- BaPd(NO<sub>2</sub>)<sub>4</sub>·H<sub>2</sub>O (P2<sub>1</sub>/c): r2SCAN shifted to the HSE06 gap 589 nm refractive index for polarization 6° off the c-axis 1.84, refractive index (589 nm, nearly ⊥ bc plane) 1.84, RI at 589 nm (along b) 1.92
- Ba2ZnSbP (P21/m): r2SCAN+rVV10 shifted to the HSE06 gap principal refractive index at 589 nm (38° from a) 3.38, 589 nm refractive index for polarization 21° off the c-axis 3.44, RI at 589 nm (along b) 4.25
- NaNiInCl<sub>6</sub> (sodium nickel indium chloride) (P-31c): r2SCAN+U shifted to the HSE06 gap RI at 589 nm (polarization ⊥ c) 1.81, n<sub>c</sub>(589 nm) 1.78
- AgNbS3 (P-1): r2SCAN+rVV10 shifted to the HSE06 gap refractive index (589 nm, nearly ⊥ bc plane) 3.10, 589 nm refractive index for polarization 36° off the c-axis 3.54, index of refraction at 589 nm along a principal axis tilted 33° from b 3.64
- Sr<sub>2</sub>H<sub>3</sub>Cl (P-3m1): r2SCAN shifted to the HSE06 gap RI at 589 nm (polarization ⊥ c) 2.01, n<sub>c</sub>(589 nm) 1.93
- Rb<sub>2</sub>SbBr<sub>5</sub> (I4mm): r2SCAN+rVV10 shifted to the HSE06 gap RI at 589 nm (polarization ⊥ c) 2.09, n<sub>c</sub>(589 nm) 1.87
- Ti2TeS6 (C2/m): r2SCAN+rVV10 shifted to the HSE06 gap principal refractive index at 589 nm (46° from a) 2.15, RI at 589 nm (along b) 2.73, 589 nm refractive index for polarization 32° off the c-axis 3.28
- SmMnTeO6 (Cc): r2SCAN+U shifted to the HSE06 gap 589 nm refractive index for polarization 10° off the c-axis 1.92, RI at 589 nm (along b) 2.00, refractive index (589 nm, nearly ⊥ bc plane) 2.06
- Mg<sub>30</sub>NiMnO<sub>32</sub> (magnesium nickel manganese oxide) (P4/mmm): r2SCAN+U shifted to the HSE06 gap RI at 589 nm (polarization ⊥ c) 1.71, n<sub>c</sub>(589 nm) 1.74
- K<sub>2</sub>PtTe<sub>3</sub>O<sub>12</sub> (R-3m): r2SCAN shifted to the HSE06 gap RI at 589 nm (polarization ⊥ c) 2.01, n<sub>c</sub>(589 nm) 2.07
- FrLi<sub>2</sub>I<sub>3</sub> (francium lithium iodide) (P-4m2): r2SCAN shifted to the HSE06 gap with spin–orbit coupling RI at 589 nm (polarization ⊥ c) 1.87, n<sub>c</sub>(589 nm) 1.86
- Sc<sub>2</sub>Te<sub>3</sub> (scandium telluride) (R-3): r2SCAN+rVV10 shifted to the HSE06 gap RI at 589 nm (polarization ⊥ c) 4.24, n<sub>c</sub>(589 nm) 3.20
- NbSeS (R3m): r2SCAN+rVV10 shifted to the HSE06 gap RI at 589 nm (polarization ⊥ c) 3.11, n<sub>c</sub>(589 nm) 2.78
- LaCeTaN4 (Cmcm): r2SCAN shifted to the HSE06 gap a-axis refractive index at 589 nm 3.49, RI at 589 nm (along b) 4.20, n<sub>c</sub>(589 nm) 3.49
- C<sub>14</sub>H<sub>18</sub>N<sub>12</sub>O<sub>8</sub>Zn (P-1): r2SCAN+rVV10 shifted to the HSE06 gap principal refractive index at 589 nm (28° from a) 1.52, 589 nm refractive index for polarization 26° off the c-axis 1.74, index of refraction at 589 nm along a principal axis tilted 31° from b 1.94
- Pb<sub>3</sub>O<sub>2</sub>(CO<sub>3</sub>) (Pnma): r2SCAN+rVV10 shifted to the HSE06 gap a-axis refractive index at 589 nm 2.31, RI at 589 nm (along b) 2.33, n<sub>c</sub>(589 nm) 2.16
- As<sub>2</sub>S<sub>3</sub> (R-3m): r2SCAN+rVV10 shifted to the HSE06 gap RI at 589 nm (polarization ⊥ c) 6.10, n<sub>c</sub>(589 nm) 4.93 [experiment: As2S3 (amorphous): refractive index = 2.4356 (at 1600 nm, 298 K), refractive index = 2.4 (fiber glass)]
- Sr(XeF<sub>2</sub>)<sub>3</sub>(PF<sub>6</sub>)<sub>2</sub> (C2/m): r2SCAN+rVV10 shifted to the HSE06 gap RI at 589 nm (along b) 1.50, 589 nm refractive index for polarization 31° off the c-axis 1.54, principal refractive index at 589 nm (22° from a) 1.63
- C<sub>6</sub>H<sub>4</sub>BaN<sub>2</sub>O<sub>5</sub> (P-1): r2SCAN+rVV10 shifted to the HSE06 gap index of refraction at 589 nm along a principal axis tilted 40° from b 1.63, 589 nm refractive index for polarization 20° off the c-axis 1.83, principal refractive index at 589 nm (23° from a) 1.92
- FrGdS4 (P4/nbm): r2SCAN+rVV10 shifted to the HSE06 gap RI at 589 nm (polarization ⊥ c) 2.59, n<sub>c</sub>(589 nm) 2.26
- Cs3LuAs2 (Ibam): r2SCAN+rVV10 shifted to the HSE06 gap a-axis refractive index at 589 nm 2.96, RI at 589 nm (along b) 2.81, n<sub>c</sub>(589 nm) 2.78
- KScMo2O8 (P-3m1): r2SCAN shifted to the HSE06 gap RI at 589 nm (polarization ⊥ c) 1.88, n<sub>c</sub>(589 nm) 1.92
- Mg<sub>3</sub>Ga<sub>2</sub>Se<sub>6</sub> (magnesium gallium selenide) (R3): r2SCAN+rVV10 shifted to the HSE06 gap RI at 589 nm (polarization ⊥ c) 2.46, n<sub>c</sub>(589 nm) 2.43
- CoPdF<sub>6</sub> (cobalt palladium fluoride) (R-3): r2SCAN+U shifted to the HSE06 gap RI at 589 nm (polarization ⊥ c) 2.57, n<sub>c</sub>(589 nm) 2.85
- LiPb2GaBr6 (R3): r2SCAN shifted to the HSE06 gap with spin–orbit coupling RI at 589 nm (polarization ⊥ c) 2.41, n<sub>c</sub>(589 nm) 2.39
- Na<sub>2</sub>CaPbBr<sub>6</sub> (sodium calcium lead bromide) (R3): r2SCAN shifted to the HSE06 gap with spin–orbit coupling RI at 589 nm (polarization ⊥ c) 1.97, n<sub>c</sub>(589 nm) 1.96
- Tl<sub>2</sub>Ni(H<sub>2</sub>P<sub>2</sub>O<sub>7</sub>)<sub>2</sub>·2H<sub>2</sub>O (P-1): r2SCAN+U+rVV10 shifted to the HSE06 gap principal refractive index at 589 nm (38° from a) 1.68, index of refraction at 589 nm along a principal axis tilted 45° from b 1.68, 589 nm refractive index for polarization 23° off the c-axis 1.71
- RbMgIn2Cl5 (Immm): r2SCAN+rVV10 shifted to the HSE06 gap a-axis refractive index at 589 nm 1.95, RI at 589 nm (along b) 1.92, n<sub>c</sub>(589 nm) 2.00
- MnInF<sub>5</sub> (manganese indium fluoride) (C2/c): r2SCAN+U shifted to the HSE06 gap n<sub>c</sub>(589 nm) 1.47, RI at 589 nm (along b) 1.50, refractive index at 589 nm normal to the bc plane 1.50
- PbZn(SO<sub>4</sub>)<sub>2</sub> (R-3): r2SCAN shifted to the HSE06 gap with spin–orbit coupling RI at 589 nm (polarization ⊥ c) 1.87, n<sub>c</sub>(589 nm) 1.84
- YCrTiO<sub>5</sub> (yttrium chromium titanium oxide) (Pbam): r2SCAN+U shifted to the HSE06 gap a-axis refractive index at 589 nm 2.15, RI at 589 nm (along b) 2.18, n<sub>c</sub>(589 nm) 2.17
- MnFeS2 (P-4m2): r2SCAN+rVV10 shifted to the HSE06 gap RI at 589 nm (polarization ⊥ c) 2.92, n<sub>c</sub>(589 nm) 2.29